Task: estimate the B3LYP-D4/C-PCM with no outer waters result for [Zn(CHO<sub>2</sub>)(H<sub>2</sub>O)<sub>5</sub>]⁺(aq) (octahedral, singlet, ligand bound by 1 carboxyl O; ligand, in any protonation state: formate).
Answer: Zn–O coordination distance for the bound carboxyl group 2.060 angstrom, min. Zn–water bond length 2.121 angstrom and longest Zn–O(H2O) bond 2.158 angstrom

Task: estimate the B3LYP-D4/C-PCM with no outer waters result for [Zn(C<sub>2</sub>H<sub>2</sub>O<sub>2</sub>S)(H<sub>2</sub>O)<sub>4</sub>] in aqueous solution (octahedral, singlet, ligand bound by 1 carboxyl O and 1 thiol S; ligand, in any protonation state: thioglycolate).
Answer: Zn–O coordination distance for the bound carboxyl group 2.083 angstrom, bond length from Zn to the ligand's thiol S 2.333 Å, min. Zn–water bond length 2.179 angstrom and longest Zn–O(H2O) bond 2.254 angstrom